formula; space group; system; theory; remark; result
diamond cubic Si; Fd-3m; Bi on Si's site next to a vacancy of Si, charge +1, spin 1, about Cs symmetry, nucleus: Si with 4 Si at 2.35 to 2.36 Å, 5.89 Å from the atom with the most spin, mean of 2 alike; PBEsol on HSE06 geometries; "the ground state is unsure; not a gapped ground state in this method"; net spin within the atom's Voronoi cell 0.014 electrons
(010)-oriented β-Ga2O3 with a hydroxylated surface (terminal OH: 5.8 × 10¹⁴ cm⁻², bridging OH: 5.8 × 10¹⁴ cm⁻²); -; "surface Ga atom (bonded to 5 O, and to C of the adsorbate; 1.6 Å below the adsorbate-free surface's top heavy atom) beside the adsorbed product of the step O-GaMe2* → O-Ga(CH2)* + CH4 (earlier: GaMe3 binds at O-H and loses Me as CH4), adsorbed at a surface density of 0.73 × 10¹⁴ per cm²"; r²SCAN ΔSCF on r²SCAN+rVV10 geometries; "its lab check passed, but had no case like this; the product may have lower forms"; "Ga 2p3/2 CLS relative to the substrate component -0.31 eV; Ga 2p3/2 initial-state shift vs. the substrate line -0.24 eV; relaxation contribution to the Ga 2p3/2 chemical shift with respect to the substrate peak -0.07 eV"